{"formula": "ordered Sc₀.₈Al₀.₂N", "sg": "#139", "xc": "DFT-PBE", "remark": "doubtful: the gap is so narrow that the bands may be crossed or inverted", "calculated E_gap [eV]": 0.09}
{"formula": "beta-trisilicon tetranitride", "case": "at 5 GPa", "xc": "HSE06@PBE", "calculated E_gap [eV]": 5.85, "experiment": "Si3N4 (amorphous) at ambient pressure: band gap = 5.0 eV (298 K)"}
{"formula": "ordered WSe₀.₂₅Te₁.₇₅", "sg": "#6", "case": "+2.25% shear strain between [001] and [010]", "xc": "DFT (LDA)", "calculated E_gap [eV]": 0.00}
{"formula": "Al₂GaSb₃", "sg": "#44", "case": "+1% uniaxial strain along [010]", "xc": "HSE06@PBE", "calculated E_gap [eV]": 1.24}